CuPt4Ni3 (#123), 10 GPa; PBEsol+DMFT; largest lasting moment of a d shell in the paramagnet 0.309 μB; largest instantaneous moment of a d shell 1.056 μB; mass enhancement of the quasiparticles 1.478
SrFeBi2O6 (R3), +3% uniaxial strain along [0001], other dimensions held; PBEsol+DMFT; largest lasting moment of a d shell in the paramagnet 4.712 μB; largest instantaneous moment of a d shell 4.741 μB
RbCuInF6 (P312); PBEsol+DMFT; largest lasting moment of a d shell in the paramagnet 0.961 μB; largest instantaneous moment of a d shell 0.981 μB
Fe2NiRhGe8 (Immm); PBEsol+DMFT; largest lasting moment of a d shell in the paramagnet 0.511 μB; largest instantaneous moment of a d shell 1.698 μB; mass enhancement of the quasiparticles 1.564
PdO2F5 (P1), +1.2% uniaxial strain along [001]; PBEsol+DMFT; largest lasting moment of a d shell in the paramagnet 0.048 μB; largest instantaneous moment of a d shell 1.020 μB; mass enhancement of the quasiparticles 1.003
ZrTiCN (#160), under uniaxial strain of -0.8% in the [1-100] direction; PBEsol+DMFT; largest lasting moment of a d shell in the paramagnet 0.048 μB; largest instantaneous moment of a d shell 1.471 μB; mass enhancement of the quasiparticles 1.077
L21 Co2MnGe; PBEsol+DMFT; largest lasting moment of a d shell in the paramagnet 3.406 μB; largest instantaneous moment of a d shell 3.585 μB
RhMn3 (#115); PBEsol+DMFT; largest lasting moment of a d shell in the paramagnet 1.725 μB; largest instantaneous moment of a d shell 2.635 μB; mass enhancement of the quasiparticles 3.682
Co5NiGe3 (#193); PBEsol+DMFT; largest lasting moment of a d shell in the paramagnet 0.371 μB; largest instantaneous moment of a d shell 1.456 μB; mass enhancement of the quasiparticles 1.605
Ni2FeCa4C5 (#12); PBEsol+DMFT (remark: not the ground state); largest lasting moment of a d shell in the paramagnet 1.749 μB; largest instantaneous moment of a d shell 2.216 μB; mass enhancement of the quasiparticles 3.853
Sc2ZrPd (P4/mmm); PBEsol+DMFT; largest lasting moment of a d shell in the paramagnet 0.000 μB; largest instantaneous moment of a d shell 0.737 μB; mass enhancement of the quasiparticles 1.001
PdRh6Fe (#25); PBEsol+DMFT (remark: not the ground state); largest lasting moment of a d shell in the paramagnet 2.716 μB; largest instantaneous moment of a d shell 2.923 μB
L21 InPd2Mn, (001)-plane biaxial strain: +2%; PBEsol+DMFT; largest lasting moment of a d shell in the paramagnet 3.981 μB; largest instantaneous moment of a d shell 4.062 μB
Co3Ag7 (#12); PBEsol+DMFT; largest lasting moment of a d shell in the paramagnet 1.512 μB; largest instantaneous moment of a d shell 1.824 μB; mass enhancement of the quasiparticles 6.181
CoCr3 (#223), under uniaxial strain of -1.6% in the [001] direction; PBEsol+DMFT; largest lasting moment of a d shell in the paramagnet 0.352 μB; largest instantaneous moment of a d shell 1.989 μB; mass enhancement of the quasiparticles 1.462
Sr3Ni2O5 (Immm); PBEsol+DMFT; largest lasting moment of a d shell in the paramagnet 1.788 μB; largest instantaneous moment of a d shell 1.853 μB
TiHfSe2Te2 (#164); PBEsol+DMFT; largest lasting moment of a d shell in the paramagnet 0.132 μB; largest instantaneous moment of a d shell 1.453 μB; mass enhancement of the quasiparticles 1.102
Al6Ir3Co3Ta4 (#42), Fmm2 ordering, 50% unlike pairs; PBEsol+DMFT; largest lasting moment of a d shell in the paramagnet 0.514 μB; largest instantaneous moment of a d shell 1.535 μB; mass enhancement of the quasiparticles 1.366
TlAuPdZr (#216); PBEsol+DMFT; largest lasting moment of a d shell in the paramagnet 0.020 μB; largest instantaneous moment of a d shell 0.712 μB; mass enhancement of the quasiparticles 1.006
FeCaSrGeO6 (#119); PBEsol+DMFT; largest lasting moment of a d shell in the paramagnet 3.726 μB; largest instantaneous moment of a d shell 3.889 μB
β-MoGe2 (#139), under uniaxial strain of -0.8% in the [110] direction; PBEsol+DMFT; largest lasting moment of a d shell in the paramagnet 0.070 μB; largest instantaneous moment of a d shell 1.711 μB; mass enhancement of the quasiparticles 1.069
PtFe2Mn3 (#156); PBEsol+DMFT (remark: not the ground state); largest lasting moment of a d shell in the paramagnet 3.657 μB; largest instantaneous moment of a d shell 3.792 μB
Cd4Rh2Mn (#123); PBEsol+DMFT; largest lasting moment of a d shell in the paramagnet 3.664 μB; largest instantaneous moment of a d shell 3.755 μB
ZrTiSe2Te2 (P3m1), at 3 GPa; PBEsol+DMFT; largest lasting moment of a d shell in the paramagnet 0.078 μB; largest instantaneous moment of a d shell 1.511 μB; mass enhancement of the quasiparticles 1.083
Cu2Ca3O5 (#71); PBEsol+DMFT (remark: doubtful: the run may have ended in a false, metastable or unconverged electronic or spin state); largest lasting moment of a d shell in the paramagnet 0.531 μB; largest instantaneous moment of a d shell 0.862 μB; mass enhancement of the quasiparticles 5.226
VW2Se4Te2 (#156), (0001)-plane biaxial strain: -2%; PBEsol+DMFT; largest lasting moment of a d shell in the paramagnet 0.924 μB; largest instantaneous moment of a d shell 2.098 μB; mass enhancement of the quasiparticles 1.646
LiNbO3-type ZnTiO3 (R3c), +2.25% shear strain between [0001] and [1-100]; PBEsol+DMFT; largest lasting moment of a d shell in the paramagnet 0.000 μB; largest instantaneous moment of a d shell 1.169 μB
Al8Pt4IrCo (#12), (010)-plane biaxial strain: -2.4%; PBEsol+DMFT; largest lasting moment of a d shell in the paramagnet 0.096 μB; largest instantaneous moment of a d shell 1.342 μB; mass enhancement of the quasiparticles 1.085
Zn2Co2La (#139), same cell size and shape as LaPt2Zn2; PBEsol+DMFT; largest lasting moment of a d shell in the paramagnet 0.805 μB; largest instantaneous moment of a d shell 1.559 μB; mass enhancement of the quasiparticles 2.558
Mn3Sb (#63), same cell size and shape as Mn3As; PBEsol+DMFT; largest lasting moment of a d shell in the paramagnet 3.266 μB; largest instantaneous moment of a d shell 3.457 μB
Al3Zn2CoY3 (#189); PBEsol+DMFT; largest lasting moment of a d shell in the paramagnet 0.256 μB; largest instantaneous moment of a d shell 1.416 μB; mass enhancement of the quasiparticles 1.109
TiCuSr3O6 (#15); PBEsol+DMFT; largest lasting moment of a d shell in the paramagnet 0.833 μB; largest instantaneous moment of a d shell 0.935 μB